First-principles data

crystal & symmetry & case & method & remark & result \\
\hline
rutile stannic oxide & P42/mnm & Co dopant on a Sn site, overall spin moment 1 μB when the defect charge is 0, 2 μB when it is -1, metastable arrangement when it is -1 & HISS & a lower electronic state was found; such values missed their lab check & reorganisation energy λ for q = 0, starting at the q = -1 equilibrium geometry 0.90 eV; Huang–Rhys factor in charge state 0, starting from the geometry of charge state -1 17; effective vibrational quantum ħΩ at charge 0 along the generalized coordinate Q between charge states 0 and -1 47 meV; reorganisation energy λ for q = -1, starting at the q = 0 equilibrium geometry 1.06 eV; Huang–Rhys factor in charge state -1, starting from the geometry of charge state 0 19; effective vibrational quantum ħΩ at charge -1 along the generalized coordinate Q between charge states 0 and -1 49 meV \\
short-circuited W(110)/Hf0.5Zr0.5O2(001)/W(110) capacitor with a polar Pca2_1 film & - & 8 cation planes thick, ordered alloy, bcc W strained to fit the film, abrupt single-domain model, polarization counted from cubic fluorite, with 1/2 O removed and 1/2 F added for each outermost cation at its top interface, polarized toward the top interface & LDA on r²SCAN+rVV10 geometries & not checked against measurements & top-interface CBO shift from the stoichiometric-interface value -0.13 eV \\
adsorbate-free Rh(111) & - & band of the rock of CH2 bonded to C and Zn (one mode per cell) at the reacting site after the step ZnEt2 → ZnEt* + Et*, 1.0 nm² surface cell & r²SCAN+rVV10 & not checked against measurements; the product may have lower forms & IIR per cell (E ⊥ surface) 0.4 km/mol \\
adsorbate-free Cu(111) & - & W atom (bonded to 4 N) of intact adsorbed W(NtBu)2(NMe2)2, surface coverage 0.67 nm⁻² & RPBE ΔSCF on r²SCAN+rVV10 geometries & its lab check passed, but had no case like this; its calibration, in a metal, may not carry over; less sure for a transition metal in a compound & BE(W 4f7/2) relative to the Fermi edge with single-line experimental calibration 33.03 eV \\
otherwise H-covered Si(001)-2×1, with its top layer of Ge & - & reaction Ga(C2H5)2* → GaH(C2H5)* + C2H4(g) (β-hydride elimination; the group's β H atom goes to the Ga atom that bore the alkyl) at the two atoms of one dimer (Ge-Ga(C2H5)2 and Ge-H), 2.36 nm² cell & transition-state theory on HSE06-D3(BJ)//r²SCAN+rVV10 with a CCSD(T) cluster correction & not checked against measurements & decimal log of the per-second rate constant for surmounting the reaction barrier at 400 °C 1.9; decimal log of the per-second rate constant for surmounting the reaction barrier at 600 °C 4.3; decimal log of the per-second rate constant for surmounting the reaction barrier at 800 °C 5.8; decimal log of the per-second rate constant for surmounting the reaction barrier at 1000 °C 6.8 \\
freestanding (0001)-oriented film of wurtzite ZnO (P63mc, 6 cation layers thick) & - & (2×2) surface cell of 36 Å², F⁻ added to the positive face and H⁺ to the negative face, 1 of each & r²SCAN+rVV10 & not checked against measurements; unsure, as the film's gap is nearly or fully closed in r2SCAN+rVV10; sensitive to the arrangement of H & E_vac(P+ face) − E_vac(P− face) -2.43 eV \\
anatase TiO2 co-doped with 1 W on Ti and 2 N on O sites per 16 formula units & - & lowest-energy config. found, stress = 0, SG Pm, ideal anatase axes a ≤ b & PBEsol & not checked against measurements & lattice parameter along the a axis 3.760 angstrom; cell length b 3.813 angstrom; unit-cell dimension c 9.541 angstrom; Vf.u. 34.20 Å3; greatest deviation of any interaxial angle from 90° 0.4 degrees \\
bare Ru(0001) & - & band of the symmetric C-H stretch of CH3 bonded to three Ru (2 modes per cell) at the reacting site before the step AlMe2* → AlMe* + Me* (earlier: AlMe3 monomer dissociates at its bond to Me), 1.0 nm² cell & rev-vdW-DF2 & not checked against measurements; one Me had left the Al atom beforehand, which the equation doesn't show; other bonds also changed, which the equation doesn't show & IIR per cell (E ⊥ surface) 0.3 km/mol \\
gallium zinc oxide (amorphous, 1 Ga per 2 Zn) & - & O atom (bonded to 2 Ga and 1 Zn at 1.84 to 1.95 Å), defect-free, melt-quenched sample 7 & LAK on r²SCAN geometries & such values missed their lab check; a learned potential made the glass & C_Q(¹⁷O) 4.19 MHz \\
hydroxylated bixbyite Y2O3(111) substrate with 3.1 × 10¹⁴ bridging OH groups/cm² & - & Cl atom (bonded to 2 Y of the surface) of reacted MoO2Cl2 (split into ClMoO2 (on O and Y) and Cl (on Y)), surface coverage 0.52 nm⁻² & r²SCAN ΔSCF on r²SCAN+rVV10 geometries & not checked against measurements; other products may be lower & Cl 2p3/2 core-electron binding energy shift (ΔCEBE) relative to Cl bound to Mo in an isolated MoO2Cl2 molecule -4.71 eV; initial-state contribution to the Cl 2p3/2 core-level shift relative to Cl bonded to Mo in gas-phase MoO2Cl2 -3.70 eV; final-state component ΔE_final of the Cl 2p3/2 shift from Cl bonded to Mo in MoO2Cl2 gas -1.01 eV \\
isolated Hf⁰–Tl⁰ atom pair & - & lowest state found, head-on (180° c.m. scattering), c.m. energies & scalar-relativistic LDA & not checked against measurements; lacks spin-orbit coupling, which matters here & closest-approach distance at 1 eV 2.111 angstrom; closest-approach distance at 3 eV 2.004 angstrom; closest-approach distance at 10 eV 1.801 angstrom; closest-approach distance at 30 eV 1.558 angstrom; closest-approach distance at 100 eV 1.265 angstrom \\
gas-phase addition MoO2(acac)2 + Si2H6 → MoO(SiH3O)(SiH3)(acac)2 & - & acac: acetylacetonate & ωB97X-D3(BJ) & a species has a lower, rearranged form & entropy of reaction at 298 K and 1 bar -180.1 J/(mol K); ΔZPE of reaction 11.7 kJ mol⁻¹ \\
amorphous In-Ga-Zn oxide (In:Ga:Zn = 1:3:2) & - & O atom (bonded to 3 Ga; 3.02 Å from the defect) at interstitial H (charge -1; as a hydroxyl; nearest metals Zn at 2.7 Å, Ga at 2.7 Å, Ga at 2.9 Å, In at 2.9 Å and Ga at 3.2 Å) & r²SCAN & such values missed their lab check; a learned potential made the glass; metals trap two of the electrons, and in HSE06 such forms are almost never as stable as charge +1 & C_Q(¹⁷O) 5.79 MHz; asymmetry parameter of the nuclear quadrupole interaction 0.34 \\
AlP (F-43m) with Ge replacing 3.12% of the P atoms (7.6×10²⁰ cm⁻³) & - & periodically repeated neutral impurity with -43m point symmetry, at the pure host's r2SCAN lattice constants, SOC not included & r²SCAN & not checked against measurements; another form is close in energy, and other methods may prefer it; its carriers are neither clearly free nor bound; the valence band edge is ill-defined & calculated majority-spin in-gap impurity band centroid above the valence band edge 0.11 eV; calculated onset of the in-gap majority-spin impurity band (VBM set to zero) -0.04 eV; calculated energy from the top of the valence band to the top of the majority-spin impurity band within the bandgap 0.25 eV; fractional occupancy f of the majority-spin impurity band within the gap 99 %; Ge contribution to the majority-spin impurity band in the band gap 25 %; degree of localisation of the majority-spin in-gap impurity band on the atoms neighbouring Ge 12 % \\
reaction MoCp2Cl2* → MoCpCl2* + (Cp)* on Mo(110) precovered with 3.4 C2H5 per nm² & - & supercell area of 1.75 nm² & rev-vdW-DF2 & this method missed its lab check on clean surfaces' barriers; an adsorbed state may be short-lived; it may split as it lands; only an estimate, as no saddle converged & energy barrier for the surface reaction from the adsorbed initial state 0.86 eV \\
clean (110)-oriented InP surface & - & N atom (in NH2; bonded to 2 H, and to In of the surface) of the adsorbed product of the step NH3 → NH2* + H* (NH3 dissociates at a bond to H), surface coverage 0.68 nm⁻² & HSE06 ΔSCF on r²SCAN+rVV10 geometries & not checked against measurements; the product may have lower forms & ΔEB(N 1s) relative to N bound to 3 H in NH3(g) -4.04 eV \\
Hf-substituted GaN (P63mc, Ga-site dopant fraction 1.39%, dopant density 6.1×10²⁰ cm⁻³) & - & periodic dopants in charge state q = 0, undoped lattice parameters from r2SCAN, w/o SOC & LAK on r²SCAN geometries & not checked against measurements & Fermi level position above the CBM 0.914 eV \\
amorphous Ga2O3 & - & O atom (bonded to 3 Ga at 1.86 to 1.90 Å) (the higher in coupling of 2 such), defect-free, quenched sample 8 & LAK on r²SCAN geometries & such values missed their lab check; a learned potential made the glass & C_Q(¹⁷O) 5.61 MHz \\
amorphous InGaZnO4 quenched at 3 K/ps & - & In atom (with a share of the trapped electrons; neighbours O at 2.09, 2.15, 2.29 and 2.33 Å; nearest metal In at 2.67 Å; 3.69 Å from the defect) at interstitial H (charge -1; as a hydroxyl; nearest metals Ga at 2.4 Å, Zn at 2.4 Å, In at 2.5 Å, In at 2.8 Å and Ga at 3.3 Å) & r²SCAN ΔSCF & not checked against measurements; a learned potential made the glass; it may ionize in a larger cell; metals trap two of the electrons, and in HSE06 such forms are almost never as stable as charge +1; includes a lasting rearrangement of the glass; without the cell's charged background, about 0.2 eV higher per unit of positive charge & In 3d core-level binding energy shift relative to the In average in the defect-free film -0.56 eV \\
hydroxylated (001) surface of anatase TiO2 with 4.7 terminal OH groups per nm² & - & C atom (bonded to 2 N, and to Ti of the surface) of intact adsorbed 1,3-dimethylimidazol-2-ylidene, surface coverage 0.78 nm⁻² & r²SCAN ΔSCF on r²SCAN+rVV10 geometries & not checked against measurements; the real surface's full reconstruction is left out; at best metastable, as a reacted form is lower & core-level C 1s binding-energy shift relative to C bonded to 2 N in gaseous IMe 0.98 eV; initial-state part of the C 1s shift (relative to C bonded to 2 N in gaseous IMe) 2.49 eV; final-state (screening) part of the C 1s shift (relative to C bonded to 2 N in gaseous IMe) -1.51 eV \\
gaseous GeBrI3 & - & name: bromotriiodogermane & binary-encounter-Bethe (BEB) theory on G0W0 levels//ωB97X-D3(BJ) & not checked against measurements & electron impact energy at maximum σ_ion 54 eV \\
zinc blende gallium(III) arsenide & F-43m & Pt dopant on a Ga site, charge -2, spin 1/2, about Cs symmetry, nucleus: Ga with 4 As at 2.43 to 2.47 Å, 3.84 Å from the atom with the most spin, mean of 2 alike & r²SCAN on HSE06 geometries & - & spin-up minus spin-down electron count in the atom's Voronoi cell 0.026 electrons \\
Si at the coherent interface of Ir(111) with Ru(0001) & - & most stable site, one solute atom per 0.77 nm², matched at 1:1 surface cells, rotated by 0°, Ru strained by 0.5% and 0.5% & r²SCAN & an idealized interface, with no sites tried inside the Ru & nearest Ir neighbour distance from the Si solute 2.69 angstrom; Q_Bader(Si solute) 0.96 e; silicon solute atomic volume from Voronoi analysis 14.0 Å3 \\
cluster of 3 Sb atoms on the clean Ta termination of θ-TaN(0001) & - & lowest-energy isomer identified, without surface reaction & r²SCAN+rVV10 & this method missed its lab check; the program warned about an electronic state; the slab's magnetism may be an artefact & Eb = [n E_adatom/slab − E_cluster/slab − (n − 1) E_slab]/n -0.10 eV; binding energy per atom relative to free atoms (positive = bound) 5.00 eV \\